Simulation summary

| Crystal | Space group | Functional | E_f [eV/atom] |
|---|---|---|---|
| TiNi3PtAl | I4/mmm | r2SCAN | -0.7 |